Simulation summary

HSE run on BaNi2(PO4)2 in R-3, (01-15)-oriented surface, O-terminated, with O beneath, from the bulk band edges finished: valence band maximum below the vacuum level = 8.49 eV